First-principles data

a learned potential predicts that tetragonal Y<sub>2</sub>Cu<sub>2</sub>In [P4/mbm, no. 127] (pair: Cu In) has a minimum MLIP antisite pair formation energy (cells relaxed with the MLIP, not with DFT) of 1.39 eV and an energy above the parent crystal of the most favorable other chemical ordering, from a machine-learning interatomic potential in cells optimized by it and not by DFT (smallest cells, or any if clearly below the parent) of 133 meV/atom.
a learned potential gives tetragonal In<sub>2</sub>TeS<sub>2</sub> [I4<sub>1</sub>md, no. 109] (pair: S Te) a minimum MLIP antisite pair formation energy (cells relaxed with the MLIP, not with DFT) of 0.44 eV and an energy above the parent crystal of the most favorable other chemical ordering, from a machine-learning interatomic potential in cells optimized by it and not by DFT (smallest cells, or any if clearly below the parent) of 34 meV/atom.
a learned potential predicts that orthorhombic MnFe<sub>2</sub>Sn<sub>3</sub> [Cmmm, no. 65] (pair: Fe Mn) has a minimum MLIP antisite pair formation energy (cells relaxed with the MLIP, not with DFT) of 0.09 eV and an energy above the parent crystal of the most favorable other chemical ordering, from a machine-learning interatomic potential in cells optimized by it and not by DFT (smallest cells, or any if clearly below the parent) of -1 meV/atom.
a learned potential gives tetragonal SrMg<sub>2</sub>Cd<sub>9</sub> [I4<sub>1</sub>/amd, no. 141] (pair: Cd Mg) a minimum MLIP antisite pair formation energy (cells relaxed with the MLIP, not with DFT) of -0.01 eV and an energy above the parent crystal of the most favorable other chemical ordering, from a machine-learning interatomic potential in cells optimized by it and not by DFT (smallest cells, or any if clearly below the parent) of -5 meV/atom.
a learned potential predicts that wurtz-stannite Ag<sub>2</sub>CdGeS<sub>4</sub> (pair: Ag Cd) has a minimum MLIP antisite pair formation energy (cells relaxed with the MLIP, not with DFT) of 0.26 eV and an energy above the parent crystal of the most favorable other chemical ordering, from a machine-learning interatomic potential in cells optimized by it and not by DFT (smallest cells, or any if clearly below the parent) of -4 meV/atom.
a learned potential gives Cu3VSe4 [P-43m] (pair: Cu V) a minimum MLIP antisite pair formation energy (cells relaxed with the MLIP, not with DFT) of 2.58 eV and an energy above the parent crystal of the most favorable other chemical ordering, from a machine-learning interatomic potential in cells optimized by it and not by DFT (smallest cells, or any if clearly below the parent) of 112 meV/atom.